Simulation summary

Task: estimate the r2SCAN meta-GGA result for a Si vacancy with added 2 H near the interface of SiO2 on the polar faces of 4H-SiC (0.7 Å from the SiO<sub>2</sub>/4H-SiC(0001) Si-face interface (interface 1), on the 4H-SiC side) (remark: one site in one model; the same calculation in HSE06 missed its lab check).
Answer: (-1/-2) charge transition level above the VBM of 4H-SiC 1.49 eV